Computed values

1. Ti$_6$Ga$_2$C (P4/mmm), uniaxial strain ε = +1% along [001]: hybrid DFT (HSE06) calculated E$_g$ 0.0 eV
2. A15 Mo3Si (Pm-3n): PET-OMat-S (machine-learned potential) lowest q = 0 optical phonon frequency ν$_{opt}$ (minus sign if imaginary) 132.3 1/cm